Q: What does r2SCAN meta-GGA give for Sc at the Σ19 (116)[1-10] symmetric tilt grain boundary in bcc Mo (substituting for Mo 1.1 Å from the boundary plane, one solute atom per 0.61 nm²) (remark: this method missed its lab check)?
A: The solute segregation energy, referenced to a substitutional site in bulk Mo (negative values favour segregation) is -1.09 eV.

Task: estimate the r2SCAN meta-GGA result for Ag at the Mo/TiN coincidence phase boundary, (110) plane of Mo against the N-terminated (111) plane of TiN (substituting on the most open Mo site, one solute atom per 0.98 nm², matched at 14:13 surface cells, rotated by 0.8°, TiN strained by 0.2% and -2.7%) (remark: not checked against measurements; an idealized interface, with no sites tried inside the TiN).
Answer: solute segregation energy, referenced to a substitutional site in bulk Mo (negative values favour segregation) -0.45 eV

Task: estimate the r2SCAN meta-GGA result for Au solute at the CSL-matched Mo(110)‖Ru(0001) interface (substituting on the most compressed Mo site, one solute atom per 1.05 nm², matched at 15:16 surface cells, rotated by 24.7°, Ru strained by 3% and 0.9%) (remark: not checked against measurements; an idealized interface, with no sites tried inside the Ru).
Answer: solute segregation energy, referenced to a substitutional site in bulk Mo (negative values favour segregation) -0.29 eV

Task: estimate the RPBE result for Cu at the Mo(110)/Si-terminated 3C-SiC(111) coincidence interface (one solute atom per 0.84 nm², matched at 6:5 surface cells, rotated by 19.5°, SiC strained by 2.3% and 0.2%) (remark: not checked against measurements; an idealized interface, with no sites tried inside the SiC).
Answer: lowest segregation energy, referenced to a substitutional site in bulk Mo (negative values favour segregation) -0.45 eV

Task: estimate the r2SCAN meta-GGA result for Zr at the Mo(110)/TaN(0001) coincidence interface with Ta-terminated WC-type TaN (one solute atom per 1.05 nm², matched at 15:14 surface cells, rotated by 0.4°, TaN strained by 1.4% and -0.7%) (remark: not checked against measurements; an idealized interface, with no sites tried inside the TaN).
Answer: lowest segregation energy, referenced to a substitutional site in bulk Mo (negative values favour segregation) 0.07 eV

Q: What does r2SCAN meta-GGA give for argon at the coincidence-lattice interface between Mo(110) and bcc Ta(110) (substituting on the most open Mo site, one solute atom per 0.63 nm², matched at 9:8 surface cells, rotated by 19.5°, Ta strained by 1.1% and 1.1%) (remark: not checked against measurements; an idealized interface, with no sites tried inside the Ta; an atom of the conductor has entered the other material)?
A: The solute segregation energy, referenced to a substitutional site in bulk Mo (negative values favour segregation) is -1.36 eV.

Q: What does r2SCAN+rVV10 give for W at the CSL interface of Mo(110) with two graphene layers (one solute atom per 1.12 nm², matched at 16:22 surface cells, rotated by 6.2°, graphene strained by -0.1% and -2.6%) (remark: not checked against measurements; an idealized interface, with no sites tried inside the graphene)?
A: The lowest segregation energy, referenced to a substitutional site in bulk Mo (negative values favour segregation) is -0.01 eV.

Q: What does r2SCAN meta-GGA give for Nb solute at the CSL-matched Mo(110)‖Ti(0001) interface (substituting on the most compressed Mo site, one solute atom per 1.05 nm², matched at 15:14 surface cells, rotated by 0.4°, Ti strained by 1.4% and -0.6%) (remark: not checked against measurements; an idealized interface, with no sites tried inside the Ti; the partner has distorted; may depend strongly on the coverage)?
A: The solute segregation energy, referenced to a substitutional site in bulk Mo (negative values favour segregation) is 0.10 eV.